CsInBr4 [Pnma] | r2SCAN+rVV10 | V_zz at the Cs nucleus: -4.95 ×10²¹ V/m² | quadrupole asymmetry parameter for cesium: 0.49 | magnitude of the Cs quadrupole coupling constant: 0.411 MHz | Cs NQR frequency ν_NQR (highest line): 0.086 MHz | V_zz at the In nucleus: -0.98 ×10²¹ V/m² | quadrupole asymmetry parameter for indium: 0.49
monoclinic Sr7NbSi2N9 [No. 11] | r2SCAN shifted to the HSE06 gap | calculated absorption threshold measured from the band-gap energy: 0.03 eV | threshold energy for direct absorption of 10 per micrometer: 3.54 eV | α_direct at λ = 589 nm: 0.00 per μm | theoretical maximum power conversion efficiency of a 0.5 μm thick solar cell from direct absorption: 7.9 %